First-principles data

DFT (PBEsol) predicts that Mg4Rh3Ir (R-3m, #166) has a bulk resistivity at room temperature of 7.7 uOhm cm.